Calculated properties

Calculations on CGd2N2O2 (space group P-3m1) with mTASK yield a highest spin magnetic moment among all atomic sites of 6.773 Bohr magnetons.
Calculations on cubic perovskite F3NiTl (space group Pm-3m) ((110) in-plane biaxial strain of +2%) with DFT-PBEsol yield a highest spin magnetic moment among all atomic sites of 1.562 Bohr magnetons, a strain energy per atom of 4.567 meV atom⁻¹ and an average in-plane stress (σxx + σyy)/2 (tensile > 0) of 2.687 GPa.
Calculations on FeH6Rb3 (space group Fm-3m) with B1WC yield a highest spin magnetic moment among all atomic sites of 1.162 Bohr magnetons.
Calculations on NpBr3 (neptunium tribromide) (space group P63/m) (+2.4% biaxial strain in (0001), no Poisson relaxation) with r2SCAN-L yield a highest spin magnetic moment among all atomic sites of 3.963 Bohr magnetons, a strain energy per atom of 4.336 meV atom⁻¹ and an average in-plane stress (σxx + σyy)/2 (tensile > 0) of 1.339 GPa.
With WC, we obtain for F6GeK2Mn (space group R-3) ((0001) in-plane biaxial strain of +1%) a highest spin magnetic moment among all atomic sites of 4.562 Bohr magnetons.
With hybrid DFT (HSE06), we obtain for Sc2CuGeO5 (space group P3m1) a highest spin magnetic moment among all atomic sites of 0.351 Bohr magnetons.
Calculations on BrCl3CrO (space group P1) (with the lattice vectors of MoOBrCl3) with hybrid DFT (HSE06) yield a highest spin magnetic moment among all atomic sites of 1.408 Bohr magnetons.
Calculations on U3Sb4 (space group I-43d) (+1.6% biaxial strain in the (111) plane) with DFT-PBEsol yield a highest spin magnetic moment among all atomic sites of 1.871 Bohr magnetons, a strain energy per atom of 5.648 meV atom⁻¹ and an average in-plane stress (σxx + σyy)/2 (tensile > 0) of 2.184 GPa. In the lab, unstrained U3Sb4 (Th3P4 type, I-43d) shows an ordered moment of 2.36 μB (for U, U5-6 sites, net moment along [001]).
With HISS, we obtain for O2TeU2 (space group I4/mmm) a highest spin magnetic moment among all atomic sites of 2.068 Bohr magnetons.
With HSE06+D3(BJ), we obtain for Cl2CuH4O2 (space group Pmna) (at 2.5 GPa) a highest spin magnetic moment among all atomic sites of 0.734 Bohr magnetons.
Calculations on LiO6OsSc2 (space group P21/c) ((001) in-plane biaxial strain of +0.5%) with hybrid DFT (HSE06) yield a highest spin magnetic moment among all atomic sites of 2.201 Bohr magnetons.
Calculations on Rb2PuO2Cl4 (space group C2/m) (+2.4% biaxial strain in the (001) plane) with DFT (r2SCAN) yield a highest spin magnetic moment among all atomic sites of 1.621 Bohr magnetons, a strain energy per atom of 2.298 meV atom⁻¹ and an average in-plane stress (σxx + σyy)/2 (tensile > 0) of 0.534 GPa.